DFT (r2SCAN) predicts that Cu3Sn (P63/mmc) (+3% uniaxial strain along [1-100], other dimensions held) has a ⟨dNN⟩ of 2.624 angstrom, a shortest Sn–X distance (X in the first shell) of 2.740 angstrom and a largest Sn–ligand distance in the first coordination shell of 2.833 angstrom. DFT (r2SCAN) predicts that delta-molybdenum mononitride (P63mc, hexagonal) (uniaxial [1-100] strain of -2%) (remark: doubtful: the cells may differ in a second way, such as a distortion that only some of them made, so their differences needn't come from the stated change) has a ⟨dNN⟩ of 2.149 angstrom, a shortest Mo–X distance (X in the first shell) of 2.130 angstrom and a largest Mo–ligand distance in the first coordination shell of 2.226 angstrom. DFT (PBE) gives zircon-type hafnium orthosilicate (+3.38% [100]/[001] shear strain) a ⟨dNN⟩ of 1.717 angstrom, a shortest Si–X distance (X in the first shell) of 1.631 angstrom and a largest Si–ligand distance in the first coordination shell of 1.646 angstrom. DFT (PBEsol) gives a nanosheet of HfSe2 (hafnium diselenide) (+1.6% in-plane biaxial strain) a ⟨dNN⟩ of 2.667 angstrom, a vertical distance between the top and bottom atoms of 3.086 angstrom, a shortest Hf–X distance (X in the first shell) of 2.667 angstrom and a largest Hf–ligand distance in the first coordination shell of 2.667 angstrom. DFT (PBEsol) predicts that a nanosheet of ordered PbS0.5Se0.5 (-0.75% in-plane biaxial strain) has a ⟨dNN⟩ of 2.731 angstrom, a vertical distance between the top and bottom atoms of 2.785 angstrom and a shortest Pb–X distance (X in the first shell) of 2.677 angstrom. DFT (PBE) predicts that MoOS (F-43m, cubic) (+5.4% [001]/[110] shear strain) has a ⟨dNN⟩ of 2.336 angstrom, a shortest Mo–X distance (X in the first shell) of 2.309 angstrom and a largest Mo–ligand distance in the first coordination shell of 2.500 angstrom. DFT (PBEsol) predicts that TiSi2O6 (C222, orthorhombic) (with the lattice vectors of SnSi2O6) has a ⟨dNN⟩ of 1.655 angstrom and a Ti-site bond length averaged over the 4 nearest neighbours of 1.816 angstrom. PBE+D3(BJ) predicts that BiSb3S3Te3 (R3m, rhombohedral) (ε = -3% along [100], all other strain components zero) has a ⟨dNN⟩ of 2.810 angstrom, a shortest Bi–X distance (X in the first shell) of 2.716 angstrom and a largest Bi–ligand distance in the first coordination shell of 2.737 angstrom. DFT (PBEsol) gives a sheet of Hf2ZrSe6 (+1.5% biaxial strain in its plane) a ⟨dNN⟩ of 2.668 angstrom, a vertical distance between the top and bottom atoms of 3.097 angstrom, a shortest Se–X distance (X in the first shell) of 2.665 angstrom and a largest Se–ligand distance in the first coordination shell of 2.688 angstrom. DFT (PBE) predicts that ordered InSb0.75As0.25 (P3m1, trigonal) (with the lattice vectors of Ga4Sb3As) has a ⟨dNN⟩ of 2.623 angstrom and an In-site bond length averaged over the 4 nearest neighbours of 2.645 angstrom. DFT (PBE) predicts that ZnSiH6 (Imma) (on the lattice of ZnGeH6) has a ⟨dNN⟩ of 1.635 angstrom and a Si-site bond length averaged over the 6 nearest neighbours of 1.638 angstrom. DFT (PBEsol) predicts that CoIrNi2Si8 (R-3m, rhombohedral) (ε = +2% along [0001], all other strain components zero) has a ⟨dNN⟩ of 2.340 angstrom, a shortest Ni–X distance (X in the first shell) of 2.345 angstrom and a largest Ni–ligand distance in the first coordination shell of 2.384 angstrom. DFT (PBE) predicts that PdNi3 (Cmmm, orthorhombic) (ε = +1% along [001], all other strain components zero) has a ⟨dNN⟩ of 2.575 angstrom, a shortest Ni–X distance (X in the first shell) of 2.575 angstrom and a largest Ni–ligand distance in the first coordination shell of 2.646 angstrom. DFT (PBEsol) predicts that a sheet of MoS2 has a ⟨dNN⟩ of 2.391 angstrom, a vertical distance between the top and bottom atoms of 3.119 angstrom, a unit-cell edge length a of 3.140 angstrom and a S-site bond length averaged over the 3 nearest neighbours of 2.391 angstrom. DFT-LDA gives Sr2TiMnO6 (Fm-3m) (+3.6% shear strain between [001] and [110]) a ⟨dNN⟩ of 2.029 angstrom, a shortest Sr–X distance (X in the first shell) of 2.646 angstrom and a largest Sr–ligand distance in the first coordination shell of 2.725 angstrom. DFT (PBEsol) gives ZnInGe (F-43m, cubic) (with the lattice vectors of LiInGe) a ⟨dNN⟩ of 2.723 angstrom and a Zn-site bond length averaged over the 4 nearest neighbours of 2.723 angstrom. DFT (PBEsol) predicts that HfTi3Si2Ge2 (Pm, monoclinic) (ε = +2% along [100], all other strain components zero) has a ⟨dNN⟩ of 2.556 angstrom, a shortest Ti–X distance (X in the first shell) of 2.556 angstrom and a largest Ti–ligand distance in the first coordination shell of 2.951 angstrom. DFT (PBEsol) predicts that MoRuPt4Si6 (Pm, monoclinic) (+1.12% [010]/[001] shear strain) has a ⟨dNN⟩ of 2.424 angstrom, a shortest Pt–X distance (X in the first shell) of 2.360 angstrom and a largest Pt–ligand distance in the first coordination shell of 2.938 angstrom. DFT (PBEsol) gives a nanosheet of CoPS4 a ⟨dNN⟩ of 2.094 angstrom, a vertical distance between the top and bottom atoms of 3.260 angstrom, a unit-cell edge length a of 6.876 angstrom, a b lattice parameter of 10.72 angstrom and a Co-site bond length averaged over the 6 nearest neighbours of 2.264 angstrom. DFT (PBE) gives Sr2HfTiO6 (Amm2, orthorhombic) (+3% [001]/[100] shear strain) a ⟨dNN⟩ of 2.086 angstrom, a shortest Hf–X distance (X in the first shell) of 2.026 angstrom and a largest Hf–ligand distance in the first coordination shell of 2.102 angstrom. DFT (PBEsol) gives γ′-tetracobalt nitride (with the lattice vectors of Mn4N) a ⟨dNN⟩ of 1.997 angstrom and an average distance from the Co site to the atoms in its nearest-neighbour shell of 2.354 angstrom. DFT (PBE) gives Cd4Hg2STe5 (P3m1) (+2% uniaxial strain along [0001], other dimensions held) a ⟨dNN⟩ of 2.812 angstrom, a shortest Cd–X distance (X in the first shell) of 2.585 angstrom and a largest Cd–ligand distance in the first coordination shell of 2.888 angstrom. DFT (PBEsol) predicts that HfZr2V2N5 (R-3m, rhombohedral) (+4.5% biaxial strain parallel to (11-20), zero out-of-plane strain) has a ⟨dNN⟩ of 2.203 angstrom, a shortest V–X distance (X in the first shell) of 2.123 angstrom and a largest V–ligand distance in the first coordination shell of 2.325 angstrom. DFT (PBEsol) gives IrRhCo2 (Cm, monoclinic) (ε = +2% along [010], all other strain components zero) a ⟨dNN⟩ of 2.537 angstrom, a shortest Rh–X distance (X in the first shell) of 2.542 angstrom and a largest Rh–ligand distance in the first coordination shell of 2.675 angstrom.